Calculated properties

Crystal & Symmetry & Functional & DOS near EF (about ±0.4 eV) [states/eV per atom] \\
\hline
TaNb3O8 & Cmmm & PBEsol & 0.474 \\